Computed values

r²SCAN run on RbGdTe2 (space group R-3m) finished: net magnetic moment μ = 1.75 μ_B/atom
TASK run on Ge2TeS3 (space group C2), +1% uniaxial deformation along [010] finished: CBM effective mass = 1.12 m_0
PBEsol run on HfVCr2N2 (space group Amm2) finished: D_calc = 9.064 g/cm^3, ⟨dNN⟩ = 1.966 Å, unit-cell parameter a = 2.889 Å, cell length b = 6.386 Å, length of lattice vector c = 7.178 Å, average distance from the Cr site to its 3 nearest neighbors = 1.931 Å
HSE06 run on AgAlGeO4 (space group I-4), +2.4% biaxial strain in the (001) plane finished: theoretical lowest direct bandgap = 2.591 eV
r2SCAN+D3(BJ) run on HfSnPtS6 (space group P3m1) finished: orientationally averaged effective hole mass (harmonic average) = 1.340 m_0
MACE-MPA-0 (machine-learned potential) run on HgZn6Te7 (space group I-4m2) finished: volume per atom = 30.8 Å³ per atom
HSE06 run on Cu6TaVTe8 (space group P-4m2) finished: theoretical lowest direct bandgap = 1.621 eV, orientationally averaged effective hole mass (harmonic average) = 0.421 m_0
MS1 run on ScFe2Ga4 (space group I4/mmm), at 4 GPa finished: electronic density of states near the Fermi level (within about 0.2 eV) = 0.362 states/eV per atom, spin polarization near the Fermi level = -3.45 %, maximum local spin moment = 1.857 Bohr magnetons
r²SCAN run on Sr2Zn3Al (space group P-6m2), -2% biaxial strain in the (11-20) plane finished: volume per atom = 24.8 Å³ per atom
HISS+SOC run on InSb (space group P-6m2), fixed InBi cell finished: electronic density of states near the Fermi level (within about 0.2 eV) = 0.455 states/eV per atom, mean magnitude of the group velocity on the Fermi surface = 11.57 10⁵ m/s
PBEsol run on ScTe2 (space group Immm), +1.5% strain along the [010] axis, no transverse cell relaxation (remark: doubtful) finished: strain energy per atom = 2.383 meV per atom
PBEsol run on α-ThSi2-type LaSi2 (space group I41/amd) finished: volume per atom = 21.0 Å³ per atom
HSE06 run on NpGa3 (space group P4/mmm) (remark: not the ground state) finished: theoretical band gap Eg = 0.00 eV
PBEsol run on Cr2TaNbC4 (space group R3m), ordered R3m structure with 20% unlike-atom pairs finished: volume per atom = 9.7 Å³ per atom
r²SCAN run on PbSe (space group Amm2), fixed PbS cell finished: ⟨dNN⟩ = 2.834 Å, d_avg (Se site to first-shell neighbours) = 2.971 Å
HSE06 run on IrGe (space group P63/mmc) finished: electronic density of states near the Fermi level (within about 0.2 eV) = 0.290 states/eV per atom, mean magnitude of the group velocity on the Fermi surface = 9.850 10⁵ m/s, Voigt–Reuss–Hill shear modulus = 76.51 GPa, Hill Young's modulus EH = 205.0 GPa, energy difference ΔE with respect to the Pnma phase = 81.40 meV per atom, ν (Hill average) = 0.340